crystal, symmetry, theory, remark, excess enthalpy over a mechanical mixture of Pm-3m CaSn3Se4 and Pm-3m CaSn3S4 [meV/atom]
CaSn3Se3S, "Pm-3m, no. 221", r2SCAN, doubtful: the cell and its end members may not have kept one structure, 15.71